Calculated properties

RPBE ΔSCF on r²SCAN+rVV10 geometries run on distorted, bare (100) slab of cubic TaN, Cl atom (bonded to Ta of the surface) of reacted InCl3 (split into Cl2In (on Ta) and Cl (on Ta)), adsorption density 0.65 nm⁻² (remark: its lab check passed, but had no case like this; the thin slab distorts; the surface is metastable, as it has a lower form; the slab is probably too thin, so it may be 0.4 eV off; other products may be lower) finished: BE(Cl 2p3/2) relative to the Fermi edge with single-line experimental calibration = 198.41 eV
r²SCAN ΔSCF on r²SCAN+rVV10 geometries run on clean Pt(111), Cl atom (in Cl3Si; bonded to Si; one of 3 alike) of the adsorbed product of the step SiCl4 → SiCl3* + Cl*, adsorption density 0.94 nm⁻² (remark: its lab check passed, but had no case like this; the program warned about the relaxation's electronic state; the product may have lower forms) finished: BE(Cl 2p3/2) relative to the Fermi edge with single-line experimental calibration = 198.68 eV
HSE06 ΔSCF on r²SCAN+rVV10 geometries run on bare α-quartz SiO2(0001), closed by siloxane bridges, Cl atom (in Cl3Hf; bonded to Hf; Cl-Hf 2.30 Å; one of 2 alike) of the adsorbed product of the step HfCl4 → HfCl3* + Cl*, adsorption density 0.70 nm⁻² (remark: its lab check passed, but had no case like this; the product may have lower forms) finished: binding energy E_b of the chlorine 2p3/2 level with respect to the vacuum level of the surface without adsorbates (calibrated to one measured line) = 204.58 eV
RPBE ΔSCF on r²SCAN+rVV10 geometries run on clean (110) surface of NiAl, Cl atom (bonded to Nb, and to Al of the surface; one of 4 alike) of intact adsorbed NbCl5, adsorption density 1.08 nm⁻² (remark: its lab check passed, but had no case like this) finished: BE(Cl 2p3/2) relative to the Fermi edge with single-line experimental calibration = 198.53 eV
r²SCAN ΔSCF on r²SCAN+rVV10 geometries run on β-Si3N4(0001) with 6.0 OH and 6.0 NH per nm², Cl atom (bonded to Ta; accepting 2 H bonds from O; one of 5 alike) of intact adsorbed TaCl5, coverage 0.67 per nm² (remark: its lab check passed, but had no case like this; the surface is metastable, as it has a lower form; a bond of the surface opens) finished: binding energy E_b of the chlorine 2p3/2 level with respect to the vacuum level of the surface without adsorbates (calibrated to one measured line) = 204.17 eV
r²SCAN ΔSCF on r²SCAN+rVV10 geometries run on F-terminated amorphous HfO2 (6.7 F nm⁻²), Cl atom (bonded to 2 Hf of the surface) of reacted SiCl4 (split into Cl3Si (on O) and Cl (on Hf)), adsorption density 0.84 nm⁻² (remark: its lab check passed, but had no case like this; one small patch, and a learned potential made the glass; the surface is metastable, as it has a lower form; other products may be lower) finished: binding energy E_b of the chlorine 2p3/2 level with respect to the vacuum level of the surface without adsorbates (calibrated to one measured line) = 203.90 eV
r²SCAN ΔSCF on r²SCAN+rVV10 geometries run on bare NiSi(010), in the setting Pnma, whose b is the shortest axis, Cl atom (bonded to Al, and to Ni of the surface) of intact adsorbed AlMeCl2, coverage 0.89 per nm² (remark: its lab check passed, but had no case like this; the thin slab distorts; the surface is metastable, as it has a lower form; at best metastable, as a reacted form is lower) finished: BE(Cl 2p3/2) relative to the Fermi edge with single-line experimental calibration = 198.95 eV
PBEsol ΔSCF on r²SCAN+rVV10 geometries run on Mo(110)-(2×1) with 0.5 ML of O in threefold hollow sites, Cl atom (bonded to W; Cl-W 2.29 Å) of intact adsorbed WCl5, adsorption density 0.89 nm⁻² (remark: its lab check passed, but had no case like this; partly dissociated, with a bond stretched by over 18%; at best metastable, as a reacted form is lower) finished: BE(Cl 2p3/2) relative to the Fermi edge with single-line experimental calibration = 198.06 eV